Calculated properties

compound; space group; system; method; remark; result
orthorhombic CuRuY; Imma; -; DFT (r2SCAN); -; density of states N(E) averaged over approximately EF ± 0.2 eV 0.583 states/eV per atom
cubic InCoSb; F-43m; -; DFT (PBEsol); -; "density of states N(E) averaged over approximately EF ± 0.2 eV 0.639 states/eV per atom; Fermi-surface average of vF 4.928 10⁵ m/s; modulus of rigidity (Hill average) 39.84 GPa; Hill Young's modulus EH 106.2 GPa; elastic tensor component C11 177.0 GPa; elastic tensor component C12 70.74 GPa"
monoclinic WSnS2Se2; Cm; -; optB88-vdW; -; density of states N(E) averaged over approximately EF ± 0.2 eV 0.338 states/eV per atom
tetragonal In4GeS3; I4/mmm; +1% uniaxial strain along [100]; DFT (r2SCAN); -; "density of states N(E) averaged over approximately EF ± 0.2 eV 0.249 states/eV per atom; E_strain 0.489 meV/atom; uniaxial stress (+ tensile, − compressive) 0.777 GPa"
tetragonal Zn2Cu4HfMg; P4/mmm; -; DFT (PBEsol); -; density of states N(E) averaged over approximately EF ± 0.2 eV 0.360 states/eV per atom
tetragonal Ag4Ti3Sc; I4mm; -; r2SCAN+SOC; -; density of states N(E) averaged over approximately EF ± 0.2 eV 0.663 states/eV per atom
orthorhombic CoIrRuNb; Pmmm; +1.6% biaxial strain in the (001) plane; DFT (PBEsol); -; "density of states N(E) averaged over approximately EF ± 0.2 eV 0.824 states/eV per atom; Fermi-surface average of vF 4.168 10⁵ m/s; E_strain 9.564 meV/atom; ⟨σ∥⟩ (tension positive) 6.884 GPa"
orthorhombic Al2B3As3Sb2; Imm2; at 8 GPa; optB88-vdW; doubtful: the result may owe much to the strain of another method's geometry; density of states N(E) averaged over approximately EF ± 0.2 eV 0.183 states/eV per atom
trigonal WNbC; P3m1; -; DFT (r2SCAN); -; "density of states N(E) averaged over approximately EF ± 0.2 eV 0.350 states/eV per atom; Fermi-surface average of vF 6.589 10⁵ m/s; unscreened plasma energy averaged over polarisation directions 5.757 eV; in-plane Drude plasma frequency 5.538 eV; Drude ħω_p (c-axis component) 6.171 eV; orientation-averaged ρλ product 10.67 10⁻¹⁶ Ω m²"
orthorhombic Fe3Mn2; Fmmm; -; DFT (r2SCAN); -; "density of states N(E) averaged over approximately EF ± 0.2 eV 0.994 states/eV per atom; spin polarization near the Fermi level 27.93 %; highest spin magnetic moment among all atomic sites 2.732 Bohr magnetons"
orthorhombic AlLa2Si; Amm2; -; DFT (r2SCAN); -; "density of states N(E) averaged over approximately EF ± 0.2 eV 0.861 states/eV per atom; Fermi-surface average of vF 2.624 10⁵ m/s"
4H-Ag; -; -; DFT-LDA; -; "density of states N(E) averaged over approximately EF ± 0.2 eV 0.266 states/eV per atom; Fermi-surface average of vF 13.64 10⁵ m/s"
B2 AuMg; Pm-3m; +2.25% biaxial strain in the (001) plane; WC; -; "density of states N(E) averaged over approximately EF ± 0.2 eV 0.281 states/eV per atom; Fermi-surface average of vF 13.64 10⁵ m/s; E_strain 4.479 meV/atom; ⟨σ∥⟩ (tension positive) 2.047 GPa"
trigonal Cu2ScCaSi2; P-3m1; -; DFT (PBEsol); -; "density of states N(E) averaged over approximately EF ± 0.2 eV 0.392 states/eV per atom; modulus of rigidity (Hill average) 56.78 GPa; Hill Young's modulus EH 139.2 GPa; elastic tensor component C11 208.2 GPa; elastic tensor component C12 44.38 GPa; elastic tensor component C13 47.67 GPa"
hexagonal NiBa; P6_3/mmc; -; HSE03; -; density of states N(E) averaged over approximately EF ± 0.2 eV 0.349 states/eV per atom
tetragonal W2TaZrGe2; P4mm; on the lattice of ZrTaV2Ge2; WC; -; density of states N(E) averaged over approximately EF ± 0.2 eV 0.510 states/eV per atom
rhombohedral TaS2; R-3m; -0.8% biaxial strain in the (0001) plane; r2SCAN+rVV10; -; "density of states N(E) averaged over approximately EF ± 0.2 eV 0.478 states/eV per atom; Fermi-surface average of vF 5.486 10⁵ m/s; E_strain 1.700 meV/atom; ⟨σ∥⟩ (tension positive) -1.720 GPa"
AlSH; P-6m2; -; DFT (PBEsol); -; "density of states N(E) averaged over approximately EF ± 0.2 eV 0.165 states/eV per atom; Fermi-surface average of vF 7.670 10⁵ m/s"
tetragonal Co2LaB2; I4/mmm; -3% biaxial strain in the (001) plane, other dimensions held; DFT (PBEsol); -; "density of states N(E) averaged over approximately EF ± 0.2 eV 0.449 states/eV per atom; unscreened plasma energy averaged over polarisation directions 4.142 eV; in-plane Drude plasma frequency 3.754 eV; Drude ħω_p (c-axis component) 4.826 eV; orientation-averaged ρλ product 12.45 10⁻¹⁶ Ω m²; ρλ perpendicular to the c-axis 14.69 10⁻¹⁶ Ω m²"
tetragonal Fe2Pb2OS2F2; I4/mmm; at 2 GPa; DFT-LDA; -; "density of states N(E) averaged over approximately EF ± 0.2 eV 0.400 states/eV per atom; spin polarization near the Fermi level -68.02 %; highest spin magnetic moment among all atomic sites 3.465 Bohr magnetons"
tetragonal BiZr2; I4/mmm; -; r2SCAN+rVV10; -; density of states N(E) averaged over approximately EF ± 0.2 eV 0.709 states/eV per atom
orthorhombic Ru2WNbTa2; Cmmm; at 15 GPa; DFT (r2SCAN); -; density of states N(E) averaged over approximately EF ± 0.2 eV 0.592 states/eV per atom
trigonal Co6N; P-31m; -; DFT (PBEsol); -; "density of states N(E) averaged over approximately EF ± 0.2 eV 1.189 states/eV per atom; spin polarization near the Fermi level -48.91 %; modulus of rigidity (Hill average) 99.19 GPa; Hill Young's modulus EH 261.1 GPa; elastic tensor component C11 379.9 GPa; elastic tensor component C12 154.1 GPa"
orthorhombic Al4Zn2La2SiGe; Amm2; -; rev-vdW-DF2; -; density of states N(E) averaged over approximately EF ± 0.2 eV 0.496 states/eV per atom